r2SCAN gives Hf3Ti (P63/mmc) a calculated band gap of 0.00 eV.